| Formula | System | Method | Remark | Result |
|---|---|---|---|---|
| the aqueous cleavage of the In-O bond of In(OH)2(H2O)-OGa(OH)2(H2O) (a cluster model of an oxide of In, Ga, Zn or Sn, such as IGZO or ITO) by H3PO4 | 3 further explicit waters, etchant at 1 mol/L, a path on which the metal first binds the new group | PBE0-D3(BJ)/SMD//B3LYP-D4 | this method missed its lab check; the metal has fewer neighbors than in many solids, so may react far more easily than its film; the metal may hold too few waters; ωB97M-V's barriers on metals are below measured ones; forms with a further bridge, which can be much lower, were left out | Gibbs energy barrier at 25 °C (largest rise from the reactants or any minimum reached first) 39.3 kJ/mol; log10 of the Eyring rate per bond in s⁻¹ (25 °C, 1 mol/L of etchant) 5.9 |
| the aqueous cleavage of the Si-O bond of Si(OSiH3)2(OH)-OSiH3 (a cluster model of SiO2) by HF with acetic acid | 3 further explicit waters, etchant at 1 mol/L, its parts already together, associative path | LC-ωPBE-D3(BJ)/SMD//B3LYP-D4 | this method missed its lab check | Gibbs energy barrier at 25 °C (largest rise from the reactants or any minimum reached first) 55.3 kJ/mol; log10 of the Eyring rate per bond in s⁻¹ (25 °C, 1 mol/L of preassociated etchant) 3.1 |
| Si–N bond cleavage by OH⁻ at Si(NH2)2-NH in the Si(NH2)2NH(SiH2NH)2 ring (silicon nitride cluster model) in aqueous solution | 3 additional explicit H₂O, etchant at 1 mol L⁻¹, associative reaction path | r2SCAN-D4/SMD//B3LYP-D4 | this method missed its lab check; ωB97M-V's Si-N barriers are far below those from measured etch rates | Gibbs energy barrier at 25 °C (largest rise from the reactants or any minimum reached first) 57.7 kJ/mol; log10 of the Eyring rate per bond in s⁻¹ (25 °C, 1 mol/L of etchant) 2.7 |
| HF-assisted hydrolysis of the Si-F bond of SiH2(SiH3)-F (cluster model of halogen-etched Si) in water | 3 additional explicit H₂O, etchant at 1 mol L⁻¹, associative reaction path | LC-ωPBE-D3(BJ)/SMD//B3LYP-D4 | this method missed its lab check | Gibbs energy barrier at 25 °C (largest rise from the reactants or any minimum reached first) 56.8 kJ/mol; log10 of the Eyring rate per bond in s⁻¹ (25 °C, 1 mol/L of etchant) 2.8 |
| aqueous cleavage of the Ge-Ge bond of GeH2(GeH3)-GeH3 (a cluster model of germanium) by acid hydrolysis with H3O⁺ | 3 additional explicit water molecules, 1 M etchant, direct pathway without adduct formation | r2SCAN-D4/SMD//B3LYP-D4 | this method missed its lab check; ωB97M-V's barriers for Ge and SiGe are far above those from measured etch rates | Gibbs energy barrier at 25 °C (largest rise from the reactants or any minimum reached first) 181.7 kJ/mol; log10 of the Eyring rate per bond in s⁻¹ (25 °C, 1 mol/L of etchant) -19.0 |
| SiF3–CH3 + H3O⁺(aq) (Si–C acid hydrolysis, low-k OSG cluster model) | 6 additional explicit H₂O, etchant at 1 mol L⁻¹, associative reaction path | r2SCAN-D4/SMD//B3LYP-D4 | this method missed its lab check; probably too high, as the hydronium must stay beside the bond | Gibbs energy barrier at 25 °C (largest rise from the reactants or any minimum reached first) 138.2 kJ/mol; log10 of the Eyring rate per bond in s⁻¹ (25 °C, 1 mol/L of etchant) -11.4 |
| aqueous Si–N bond cleavage in Si(OH)3-NH2 (Si3N4 cluster model) by H2O with the assistance of H3PO4 | 3 additional explicit H₂O, etchant at 1 mol L⁻¹, associative reaction path | r2SCAN-D4/SMD//B3LYP-D4 | this method missed its lab check; ωB97M-V's Si-N barriers are far below those from measured etch rates | Gibbs energy barrier at 25 °C (largest rise from the reactants or any minimum reached first, even off the path) 46.4 kJ/mol; log10 of the Eyring rate per bond in s⁻¹ (25 °C, 1 mol/L of etchant) 4.7 |
| wet-chemical oxidation of the silicon–germanium bond in SiH3–GeH3 (SiGe cluster model) by aqueous peracetic acid | etchant conc. 1 M, single-step oxidation, 3 added explicit H₂O | PBE0-D3(BJ)/SMD//B3LYP-D4 | this method missed its lab check; ωB97M-V's barriers for Ge and SiGe are far above those from measured etch rates | Gibbs energy barrier at 25 °C (largest rise from the reactants or any minimum reached first) 100.8 kJ/mol; log10 of the Eyring rate per bond in s⁻¹ (25 °C, 1 mol/L of etchant) -4.9 |
| water-induced Si-C bond scission in the Si(OH)3-CH2SiH3 cluster model of SiC or SiCO in aqueous solution | 3 additional explicit water molecules, pure water, associative mechanism | ωB97M-V/C-PCM//B3LYP-D4 | this method missed its lab check | Gibbs energy barrier at 25 °C (largest rise from the reactants or any minimum reached first) 191.3 kJ/mol; log10 of the Eyring rate per bond in s⁻¹ (25 °C, in pure water) -20.7 |
| breaking of the silicon–silicon bond in Si(GeH3)(SiH3)(OH)-SiH3 (a molecular model of SiGe) by the OH⁻ ion in water | 3 additional explicit H₂O, etchant at 1 mol L⁻¹, associative reaction path | ωB97M-V/C-PCM//B3LYP-D4 | this method missed its lab check | Gibbs energy barrier at 25 °C (largest rise from the reactants or any minimum reached first) 47.7 kJ/mol; log10 of the Eyring rate per bond in s⁻¹ (25 °C, 1 mol/L of etchant) 4.4 |
| the aqueous cleavage of the Si-O bond of Si(CH3)(OH)2-OSiH3 (a cluster model of a low-k organosilicate) by HF2⁻ | 3 further explicit waters, etchant at 1 mol/L, associative path | ωB97M-V/SMD//B3LYP-D4 | this method missed its lab check | Gibbs energy barrier at 25 °C (largest rise from the reactants or any minimum reached first) 57.8 kJ/mol; log10 of the Eyring rate per bond in s⁻¹ (25 °C, 1 mol/L of etchant) 2.7; log10 of the second-order Eyring rate constant per bond in L mol⁻¹ s⁻¹ (25 °C, dilute limit) 2.7 |
| aqueous Si–H oxidation of Si(OH)2F-H with H2O2 as the oxidant | 3 additional explicit water molecules, 1 M etchant, stepwise oxidation | ωB97M-V/SMD//B3LYP-D4 | this method missed its lab check | Gibbs energy barrier at 25 °C (largest rise from the reactants or any minimum reached first) 103.5 kJ/mol; log10 of the Eyring rate per bond in s⁻¹ (25 °C, 1 mol/L of etchant) -5.3; log10 of the second-order Eyring rate constant per bond in L mol⁻¹ s⁻¹ (25 °C, dilute limit) -5.3 |
| Sn–O bond cleavage in Sn(OH)3-OSn(OH)2CH3 (tin-oxo photoresist cluster model) by HCl in aqueous solution | explicit solvation by 3 extra waters, 1 molar etchant in preassociated form, bond from metal to entering group formed first | r2SCAN-D4/SMD//B3LYP-D4 | this method missed its lab check; the metal has fewer neighbors than in many solids, so may react far more easily than its film; the metal may hold too few waters; ωB97M-V's barriers on metals are below measured ones; forms with a further bridge, which can be much lower, were left out | Gibbs energy barrier at 25 °C (largest rise from the reactants or any minimum reached first) 30.8 kJ/mol; log10 of the Eyring rate per bond in s⁻¹ (25 °C, 1 mol/L of preassociated etchant) 7.4 |
| aqueous oxidation of the Si-Si bond of Si(GeH3)(SiH3)(OH)-SiH3 (a cluster model of SiGe) by peracetic acid | 3 additional explicit waters, etchant concentration 1 mol L⁻¹, via a stepwise oxidation mechanism, not the lowest route located | r2SCAN-D4/SMD//B3LYP-D4 | this method missed its lab check | Gibbs energy barrier at 25 °C (largest rise from the reactants or any minimum reached first) 66.4 kJ/mol |
| SiGe oxide etching by aqueous HF plus H3O⁺ (cluster Ge(OH)3-OSi(OH)3, Ge-O bond broken) | explicit solvation by 3 extra waters, 1 molar etchant in preassociated form, associative channel, distinct from the lowest channel identified | LC-ωPBE-D3(BJ)/SMD//B3LYP-D4 | this method missed its lab check | Gibbs energy barrier at 25 °C (largest rise from the reactants or any minimum reached first) 41.4 kJ/mol |
| Si–O bond cleavage at Si(OH)2-O in the Si(OH)2O(SiH2O) ring (a cluster model of strained SiO2) by HF in aqueous solution | 3 additional explicit H₂O, etchant at 1 mol L⁻¹, associative reaction path | ωB97M-V/C-PCM//B3LYP-D4 | this method missed its lab check | Gibbs energy barrier at 25 °C (largest rise from the reactants or any minimum reached first) 33.8 kJ/mol; log10 of the Eyring rate per bond in s⁻¹ (25 °C, 1 mol/L of etchant) 6.9 |
| H3PO4-assisted Si-O hydrolysis step in aqueous etching of SiO2 (modeled by the Si(OH)F2-OSi(OH)3 cluster) | 3 additional explicit H₂O, etchant at 1 mol L⁻¹, associative reaction path | ωB97M-V/C-PCM//B3LYP-D4 | this method missed its lab check | Gibbs energy barrier at 25 °C (largest rise from the reactants or any minimum reached first) 67.3 kJ/mol; log10 of the Eyring rate per bond in s⁻¹ (25 °C, 1 mol/L of etchant) 1.0 |
| acid hydrolysis of the Ga–P bond in the GaP cluster model Ga(OH)2(H2O)-PH2 by aqueous H3O⁺ | no further explicit waters, etchant at 1 mol/L, hydrolysis | r2SCAN-D4/SMD//B3LYP-D4 | this method missed its lab check; the metal has fewer neighbors than in many solids, so may react far more easily than its film; the metal may hold too few waters; with so few waters the separated reactants lie too high, so the etchant seems too reactive; ωB97M-V's barriers on metals are below measured ones | Gibbs energy barrier at 25 °C (largest rise from the reactants or any minimum reached first) 65.2 kJ/mol; log10 of the Eyring rate per bond in s⁻¹ (25 °C, 1 mol/L of etchant) 1.4 |
| H3O⁺-mediated hydrolysis of the Si–N bond of the SiO_xN_y model cluster Si(NHSiH3)(OSiH3)(OH)-NHSiH3 in water | with 3 extra explicit water molecules and 1 M etchant, via an associative route other than the lowest route identified | PBE0-D3(BJ)/SMD//B3LYP-D4 | this method missed its lab check; ωB97M-V's Si-N barriers are far below those from measured etch rates | Gibbs energy barrier at 25 °C (largest rise from the reactants or any minimum reached first) 53.4 kJ/mol |
| aqueous cleavage of the P-O bond of PO(OH)2-OSi(OH)3 (a cluster model of phosphosilicate glass) by HF with H3O⁺ | explicit solvation by 3 extra waters, 1 molar etchant in preassociated form, associative channel, distinct from the lowest channel identified | PBE0-D3(BJ)/SMD//B3LYP-D4 | this method missed its lab check | Gibbs energy barrier at 25 °C (largest rise from the reactants or any minimum reached first) 97.1 kJ/mol |
| the aqueous cleavage of the Si-C bond of Si(OH)3-CH=CH2 (a cluster model of a low-k film, as made or after a plasma) by water | 3 further explicit waters, in pure water, direct path with no adduct | ωB97M-V/SMD//B3LYP-D4 | this method missed its lab check; a lower path may exist | Gibbs energy barrier at 25 °C (largest rise from the reactants or any minimum reached first) 166.1 kJ/mol; log10 of the Eyring rate per bond in s⁻¹ (25 °C, in pure water) -16.3 |
| aqueous-phase scission of the germanium–oxygen bond in Ge(OH)3-OGe(OH)3 (a molecular model for GeO2) by NH3 | 3 additional explicit H₂O, etchant at 1 mol L⁻¹, associative reaction path | PBE0-D3(BJ)/SMD//B3LYP-D4 | this method missed its lab check | Gibbs energy barrier at 25 °C (largest rise from the reactants or any minimum reached first) 56.6 kJ/mol; log10 of the Eyring rate per bond in s⁻¹ (25 °C, 1 mol/L of etchant) 2.9 |
| the aqueous cleavage of the Ga-As bond of Ga(OH)2(H2O)-AsH2 (a cluster model of GaAs) by H3PO4 | 4 further explicit waters, etchant at 1 mol/L, a path on which the metal first binds the new group | ωB97M-V/C-PCM//B3LYP-D4 | this method missed its lab check; the metal has fewer neighbors than in many solids, so may react far more easily than its film; the metal may hold too few waters; ωB97M-V's barriers on metals are below measured ones | Gibbs energy barrier at 25 °C (largest rise from the reactants or any minimum reached first) 106.1 kJ/mol; log10 of the Eyring rate per bond in s⁻¹ (25 °C, 1 mol/L of etchant) -5.8 |
| the aqueous oxidation of the Si-Si bond of SiH2(OH)-SiF3 (a cluster model of silicon) by H2O2 | 3 further explicit waters, etchant at 1 mol/L, multistep oxidation | PBE0-D3(BJ)/SMD//B3LYP-D4 | this method missed its lab check | Gibbs energy barrier at 25 °C (largest rise from the reactants or any minimum reached first) 36.3 kJ/mol; log10 of the Eyring rate per bond in s⁻¹ (25 °C, 1 mol/L of etchant) 6.4 |